1. cesium protactinium sulfide Cs₂Pa₂S₅ [Cmce]: r²SCAN+rVV10 magnetic moment per atom 0.22 μB/atom
2. SrGeSe2 [Pmc21]: r²SCAN+rVV10 m*_DOS (electrons) 0.48 m0, effective density of states in the conduction band at 300 K 8.4e+18 per cm³, energy difference between the first and second conduction bands 0.36 eV, mh 0.57 m0, valence-band density-of-states effective mass 1.1 m0, valence-band effective DOS at 300 K 3.1e+19 per cm³
3. Ir-Zn compound IrZn₂ [Cmcm]: r2SCAN B0 183 GPa
4. Y-Rh-Sn compound YRh₂Sn [I4/mmm]: r2SCAN Y-4d N(EF) per eV per Y atom 0.27, Rh-4d N(EF) per eV per Rh atom 0.34, Sn-5s N(EF) per eV per Sn atom 0.018, Sn-5p N(EF) per eV per Sn atom 0.30
5. cesium lutetium iron selenide CsLuFeSe₃ [P2₁/m]: r²SCAN+rVV10 Néel temperature 54 K, MFA critical temperature Tc 571 K, Weiss constant θ 536 K, magnon bandwidth 197 meV
6. hafnium silver germanide HfAgGe [I4/mmm]: r2SCAN mean atomic volume 18.1 Å^3/atom
7. Y-Au-Ga compound YAu₆Ga [C2/m]: r2SCAN optical absorption per unit volume of a small spherical particle in water between 400 and 700 nm 20 μm²/μm³, optical absorption per unit volume of a small spherical particle in water between 700 and 1350 nm 3.2 μm²/μm³
8. Y8GeTe4S3 [R-3m]: r²SCAN+rVV10 reflectance at 450 nm 28 %, reflectance at 550 nm 32 %, reflectance at 633 nm 40 %, reflectance at 650 nm 41 %
9. strontium molybdenum fluoride SrMoF₆ [C2/m]: r²SCAN+U shifted to the HSE06 gap real part of the refractive index at 589 nm with the electric field 48° off the a axis 1.43, n (λ = 589 nm, E at 35° to c) 1.46, refractive index at 589 nm in a direction 33° from the b axis 1.46
10. palladium platinum antimonide Pd₄PtSb₂ [P4/mmm]: r2SCAN density of states at the Fermi level with spin-orbit coupling 0.53 per eV per atom
11. Mg-Ag-Sn compound Mg₂AgSn [P4/mmm]: r2SCAN B0 56 GPa
12. Na2CeYS4 [P2/m]: r2SCAN formation energy -2.11 eV/atom
13. PbThAs₂O₈ [C2/m]: r2SCAN hole eff. mass (3° from [101]) 1.3 m0, [101̄] hole mass 3.4 m0, mh* (∥ b) 5.4 m0
14. cesium strontium zinc selenide Cs₂SrZn₂Se₄ [C2/m]: r²SCAN+rVV10 m*_DOS (electrons) 0.26 m0, effective density of states in the conduction band at 300 K 3.4e+18 per cm³, energy difference between the first and second conduction bands 0.24 eV, mh 1.1 m0, valence-band density-of-states effective mass 4.0 m0, valence-band effective DOS at 300 K 2e+20 per cm³
15. Hf-Zr-Ni compound HfZrNi₆ [P6₃/mmc]: r2SCAN unscreened Drude plasma energy 2.46 eV, unscreened plasma energy (minimum over polarisation directions) 2.37 eV, lowest volume plasmon energy Ep 10.17 eV, percentage of solar radiation absorbed by an opaque slab 41 %, visible light transmission (VLT) through a 10 nm film 10 %, width of the photon-energy range with hyperbolic dispersion 0.00 eV
16. strontium rhodium boride Sr₂Rh₉B₆ [P6/mmm]: r2SCAN Rh 4d orbital occupancy per atom 8.3, rhodium 4d band centre (filled states only, Fermi level at zero) -2.74 eV, B 2p orbital occupancy per atom 2.4, boron 2p band centre (filled states only, Fermi level at zero) -4.05 eV
17. Sc3Co2Ni [P4/mmm]: r2SCAN reflectance at 450 nm 46 %, reflectance at 550 nm 41 %, reflectance at 633 nm 43 %, reflectance at 650 nm 44 %
18. CaYAu2 [P4/mmm]: r2SCAN width of the photon-energy range with hyperbolic dispersion 0.00 eV, ⟨ε2^inter⟩ (800–2500 nm) 23
19. CoSeCl [P2₁/m]: r²SCAN+rVV10 Co–Se nearest-neighbor distance 2.31 Å, Co–Cl nearest-neighbor distance 2.35 Å
20. rubidium lithium zirconium oxide Rb₂Li₂ZrO₄ [C2/m]: r2SCAN Li–O nearest-neighbor distance 1.90 Å, Zr–O nearest-neighbor distance 2.11 Å, Rb–O nearest-neighbor distance 2.92 Å
21. Zr₃CSbN [P3̄m1]: r2SCAN ρλ figure of merit along the worst transport axis 17.1 ×10⁻¹⁶ Ω m²
22. C₂H₃MnN₉O [P2₁/c]: r²SCAN+rVV10 Néel temperature 12 K, MFA critical temperature Tc 18 K, Weiss constant θ -18 K, magnon bandwidth 1.9 meV, maximum magnon velocity v_max 1.2 km/s, slowest magnon speed 0.48 km/s
23. Sc-Ni-Pt compound Sc₆Ni₅Pt [Cmmm]: r2SCAN width of the photon-energy range with hyperbolic dispersion 0.00 eV, ⟨ε2^inter⟩ (800–2500 nm) 12
24. nickel aluminum germanide Ni₈AlGe₂ [Immm]: r2SCAN ρλ figure of merit along the worst transport axis 18.5 ×10⁻¹⁶ Ω m²
25. SnGeTe2 [Pm]: r²SCAN+rVV10 band gap pressure coefficient -63.7 meV/GPa, calculated band-gap deformation potential dE_g/d ln V 2.14 eV, calculated dE_g^dir/d ln V 2.14 eV, bulk modulus 33.5 GPa
26. V-Cr-Mn compound V₆Cr₅Mn [Immm]: r2SCAN V 3d orbital occupancy per atom 3.9, vanadium 3d band centre (filled states only, Fermi level at zero) -1.60 eV, Cr 3d orbital occupancy per atom 5.2, chromium 3d band centre (filled states only, Fermi level at zero) -1.61 eV, Mn 3d orbital occupancy per atom 5.9, manganese 3d band centre (filled states only, Fermi level at zero) -2.04 eV
27. VPt5P [P4/mmm]: r2SCAN DOS at the Fermi level 0.42 per eV per atom
28. potassium cerium bromide K₃CeBr₇ [Cm]: r²SCAN+rVV10 valence-band separation Ev1 − Ev2 0.45 eV
29. Y-Mg-Ni-Pd compound YMgNiPd [F4̄3m]: r2SCAN Y-4d N(EF) per eV per Y atom 0.89, Ni-3d N(EF) per eV per Ni atom 0.59, Pd-4d N(EF) per eV per Pd atom 0.16
30. C11H16N4O2S [P-1]: r²SCAN with spin–orbit coupling VB spin splitting 0.00 meV, coefficient α of the SOC-induced valence-band spin splitting 0.00 eV Å, magnitude of the conduction-band spin splitting 0.00 meV, SOC-induced spin-splitting parameter α (conduction band) 0.00 eV Å
31. Cr3NiIr4 [I4/mmm]: r2SCAN electric field gradient Vzz at Ni -0.87 ×10²¹ V/m², η of the EFG at Ni 0.00, size of the Ni NMR quadrupolar coupling CQ 3.41 MHz, frequency of the uppermost Ni NQR line 1.70 MHz
32. RbCmCl₄ [P1̄]: r²SCAN+rVV10 Bader partial charge averaged over Rb sites 0.87 e, average QTAIM charge on Cm 2.07 e, Bader partial charge averaged over Cl sites -0.74 e